Calculated properties

monoclinic Sc4SbTe3 [P2/c, #13] by MACE-MPA-0 (machine-learned potential) => transverse speed of sound in a polycrystal 2.333 km/s, elastic Debye temperature 262.1 K
alpha-KrF2 [I4/mmm], at 1 GPa by DFT-LDA => volume 15 Å³/atom